Simulation summary

Crystal  Symmetry  Method  Mean atomic volume [Å³/atom]
Nb8V2Ge7  P-31m  GGA-PBE  16.4
TaNbP₂ (tantalum niobium phosphide)  P3m1  r²SCAN  19.7